Calculated properties

Co3Al2Se6 in R3, spins parallel / DFT-HSE06 / net magnetic moment μ 0.8 μB/atom
tetragonal MnPtNi<sub>2</sub> in P4/mmm / DFT-r2SCAN / net magnetic moment μ 1.4 μB/atom